Formula & Symmetry & System & Functional & Remark & Result \\
\hline
baddeleyite-type hafnium(IV) oxide & - & scandium–vacancy defect pair (Sc$_\text{Hf}$–V$_\text{O}$), O site surrounded by 4 Hf atoms averaging 2.20 Å away, m$_{tot}$(q = 0) = 1 μB, m$_{tot}$(q = -1) = 0 μB, q = 0 not in its ground-state configuration & DFT-HSE06 & - & (0/−) charge transition level above the VBM 4.00 eV; (0/−) charge transition level below the CBM 1.72 eV \\
corundum (aluminum(III) oxide) & - & zirconium–zirconium defect pair (Zr$_\text{Al}$–Zr$_\text{Al}$), lowest-energy structure taken separately for each charge & DFT-HSE06 & the spin is unsure; its two charges lie on unlike sites or axes; not checked against measurements & (0/−) charge transition level above the VBM 6.60 eV; pressure coefficient of the energy separation from the VBM up to the (0/-1) level 21 meV/GPa; shift per unit pressure of the (0/-1) trap depth measured from the conduction band edge, E$_{C}$ − E$_{T}$ 30 meV/GPa \\
ordered Hf$_{0.5}$Zr$_{0.5}$O$_{2}$ & Pc, No. 7 & hafnium-site antimony (Sb$_\text{Hf}$), spin-polarized, total moment 1 μB at charge state 0 and 0 μB at charge state -1 & HISS & one charge is never the lowest (negative U); this method missed its lab check & (0/−) charge transition level above the VBM 3.51 eV; (0/−) charge transition level below the CBM 2.98 eV \\
wurtzite GaN & P63mc & As on N's site next to Ca on Ga's site, in its lowest form at each charge & DFT-r2SCAN & not checked against measurements & (2+/+) charge transition level above the VBM 0.16 eV; pressure coefficient of the energy separation from the VBM up to the (+2/+1) level 5 meV/GPa; shift per unit pressure of the (+2/+1) trap depth measured from the conduction band edge, E$_{C}$ − E$_{T}$ 30 meV/GPa \\